NbTi2Sb (P4/mmm) / DFT-PBEsol / single-crystal elastic constant C33 278.9 GPa / single-crystal elastic constant C44 75.90 GPa / isotropic Poisson ratio (VRH) 0.279 / longitudinal sound velocity v_l (polycrystalline) 5.695 km/s / shear sound speed (polycrystalline) 3.155 km/s / Debye temperature Θ_D from the average sound velocity 402.4 K
InTi3S6 (R-3) / DFT-PBEsol / single-crystal elastic constant C33 18.46 GPa / single-crystal elastic constant C44 11.94 GPa / isotropic Poisson ratio (VRH) 0.163 / longitudinal sound velocity v_l (polycrystalline) 4.008 km/s / shear sound speed (polycrystalline) 2.544 km/s / Debye temperature Θ_D from the average sound velocity 300.3 K
AlMn3Cr2 (P4/mmm) / DFT-r2SCAN / single-crystal elastic constant C33 439.7 GPa / single-crystal elastic constant C44 138.7 GPa / isotropic Poisson ratio (VRH) 0.251 / longitudinal sound velocity v_l (polycrystalline) 7.871 km/s / shear sound speed (polycrystalline) 4.541 km/s / Debye temperature Θ_D from the average sound velocity 670.5 K
Ti3TaCu2 (P4/mmm) / DFT-HSE06 (remark: doubtful: this method may have relaxed the cell to another structure than the given one) / single-crystal elastic constant C33 164.2 GPa / single-crystal elastic constant C44 77.60 GPa
ScNi2Cu4 (I4/mmm) / DFT-PBEsol / single-crystal elastic constant C33 288.2 GPa / single-crystal elastic constant C44 49.59 GPa / isotropic Poisson ratio (VRH) 0.346 / longitudinal sound velocity v_l (polycrystalline) 5.397 km/s / shear sound speed (polycrystalline) 2.621 km/s / Debye temperature Θ_D from the average sound velocity 378.9 K
Pt8Sb (I4/mmm) / DFT-PBEsol / single-crystal elastic constant C33 305.4 GPa / single-crystal elastic constant C44 72.31 GPa / isotropic Poisson ratio (VRH) 0.400 / longitudinal sound velocity v_l (polycrystalline) 4.058 km/s / shear sound speed (polycrystalline) 1.658 km/s / Debye temperature Θ_D from the average sound velocity 223.9 K
Hf3TiTe8 (R-3m) / rev-vdW-DF2 / single-crystal elastic constant C33 37.21 GPa / single-crystal elastic constant C44 5.98 GPa / isotropic Poisson ratio (VRH) 0.284
VMo2C2 (R-3m) / DFT-PBEsol / single-crystal elastic constant C33 475.7 GPa / single-crystal elastic constant C44 103.4 GPa / isotropic Poisson ratio (VRH) 0.304 / longitudinal sound velocity v_l (polycrystalline) 7.657 km/s / shear sound speed (polycrystalline) 4.062 km/s / Debye temperature Θ_D from the average sound velocity 611.2 K
CoNb8 (I4/mmm) / DFT-PBEsol / single-crystal elastic constant C33 291.9 GPa / single-crystal elastic constant C44 41.05 GPa / isotropic Poisson ratio (VRH) 0.372 / longitudinal sound velocity v_l (polycrystalline) 5.450 km/s / shear sound speed (polycrystalline) 2.460 km/s / Debye temperature Θ_D from the average sound velocity 323.4 K
CaLa3Te4 (P63/mmc) / DFT-HSE06 / single-crystal elastic constant C33 76.46 GPa / single-crystal elastic constant C44 29.77 GPa / isotropic Poisson ratio (VRH) 0.333
Al2CuSc3 (P4/mmm) / DFT-r2SCAN / single-crystal elastic constant C33 106.3 GPa / single-crystal elastic constant C44 80.33 GPa / isotropic Poisson ratio (VRH) 0.261 / longitudinal sound velocity v_l (polycrystalline) 6.328 km/s / shear sound speed (polycrystalline) 3.601 km/s / Debye temperature Θ_D from the average sound velocity 449.9 K
ScNi3Ga2 (P63/mmc) / DFT-PBEsol / single-crystal elastic constant C33 210.7 GPa / single-crystal elastic constant C44 65.06 GPa / isotropic Poisson ratio (VRH) 0.298 / longitudinal sound velocity v_l (polycrystalline) 5.669 km/s / shear sound speed (polycrystalline) 3.039 km/s / Debye temperature Θ_D from the average sound velocity 427.5 K